Simulation summary

DFT (r2SCAN) gives PtCoO2 in R-3m (delafossite structure, in shear on (0001) along [01-10], other stresses relaxed) a shear modulus (at small strain) of 85 GPa.
DFT (r2SCAN) gives a Li interstitial defect (Li_i) in α-GaN (charge +1, C3v symmetry, local vibrational mode: the highest of 2, 2-fold degenerate, in a phonon gap) a share of the mode's kinetic energy (on the defect's Li) of 0.37, a share of the mode's kinetic energy (on an N 1.95 Å from the defect's Li, the highest in share of 3 such) of 0.11, a share of the mode's kinetic energy (on an N 1.95 Å from the defect's Li, the 2nd highest in share of 3 such) of 0.10, a share of the mode's kinetic energy (on an N 1.95 Å from the defect's Li, the 3rd highest in share of 3 such) of 0.10, a share of the mode's kinetic energy (on a nearby N, the highest in share of 3 such) of 0.05 and a share of the mode's kinetic energy (on a nearby N, the 2nd highest in share of 3 such) of 0.04.
BEEF-vdW on rev-vdW-DF2 geometries gives an ordered monolayer of the carboxylic acid C13H10O2 (R-COOH → RCOO* + ½ H2, R = biphenyl-4-yl) on bare Mo(110) (remark: not checked against measurements; a small difference, which magnifies errors; at one density or more, a carboxylate has bent over, and binds through its carbon too) a reaction energy per added molecule (on going from 3.58 to 4.09 per nm², negative if favourable) of -1.5 eV.
RPBE gives an ordered alloy with copper at a site fraction x = 1/16 on the ruthenium sublattice of Ru in P6_3/mmc (charge-neutral Ru15Cu cell with P-6m2 symmetry, under [0001] uniaxial tensile stress, remaining stresses zero) (remark: not checked against measurements; earlier instabilities weren't tested; the pure host has one before its peak) an ideal tensile strength (first peak of the true stress) of 29.5 GPa, an engineering tensile strain at the peak stress of 12.5 % and a change in the ideal tensile strength from the pure host's of -25.9 %.